PBE0-D3(BJ)//ωB97X-D3(BJ) predicts that gaseous Ge(OH)(dmamp) (name: (1-dimethylamino-2-methyl-2-propoxo)(hydroxo)germanium) (remark: not checked against measurements; the ion is at best metastable; a dipole-bound anion wouldn't show in this basis) has an AEA (anion rearranges) of -0.25 eV.

optB86b-vdW predicts that 2L α-In2Se3 (tetrahedral sides outward, AbBcA/BaCcB → AbBcA/CbAaC sliding) (with -2% biaxial strain applied, stacking notation starts at the bottom, capitals mark anions) (remark: not checked against measurements; a layer's own planes slip at some shifts, so it may keep its form only by symmetry) has a cell parameter a (kept at the isolated-layer value, including the applied strain) of 3.966 Å, a change in the electrostatic potential rise from the vacuum below to the vacuum above of -52.0 mV and a switchable 2D polarisation (half the magnitude of the change in vertical dipole per unit area) of 0.230 pC/m.

ωB97M-V//ωB97X-D3(BJ) predicts that the gas-phase dissociative electron attachment e⁻ + IrCp(CO)(CNMe) → Ir(CO)(CNMe) + Cp⁻ (CNMe: methyl isocyanide) (remark: not checked against measurements) has a thermochemical onset at 0 K of 1.97 eV.

ωB97M(2)//PBE0-D3(BJ) gives the gas-phase reaction Pt(PF3)3 → Pt(PF3)2 + PF3 (remark: not checked against measurements) a DH_298 (bond dissociation enthalpy) of 133.0 kJ mol⁻¹.